Task: estimate the r²SCAN with HSE06 band edges result for P at the Si position in Al2Si2O7 in No. 15 (at the allowed chemical potentials that minimize its formation energy).
Answer: E_f(q = +1, EF = E_VBM) -3.09 eV and E_f(q = -1, EF = E_VBM) 8.49 eV